First-principles data

Ta substituting for Al at the Σ5 (310)[001] symmetric tilt grain boundary in CsCl-type NiAl, 1.29 solute atoms per nm² by PBEsol (remark: not checked against measurements) -> minimum E_seg with respect to an equivalent bulk NiAl site (negative if bound) -0.46 eV